With rev-vdW-DF2, we obtain for PbCdO₂ (P4mm, No. 99) a calculated minimum direct band gap of 1.581 eV. Calculations on MgLa₂TiO₆ (P4/mmm, No. 123) with TPSS yield a calculated minimum direct band gap of 2.058 eV.